When an O vacancy with added 2 H near the interface of amorphous SiO2 on amorphous InGaZnO4 (model 2) (1.3 Å into the amorphous InGaZnO4 from interface 2) is calculated with TASK (remark: one site in one model; shallow levels aren't counted; the passivant doesn't stay bonded at the defect), the stable charge with the Fermi level at the VBM of amorphous InGaZnO4 is 4 e and the stable charge with the Fermi level at the CBM of amorphous InGaZnO4 is 0.00 e. When an O-vacancy defect with NH added, near the a-Al2O3/a-InGaZnO4 heterointerface (in the amorphous Al2O3, 5.1 Å away from interface 1) is calculated with r²SCAN (remark: one site in one model; shallow levels aren't counted), the stable charge with the Fermi level at the VBM of amorphous InGaZnO4 is 2 e and the stable charge with the Fermi level at the CBM of amorphous InGaZnO4 is 0.00 e.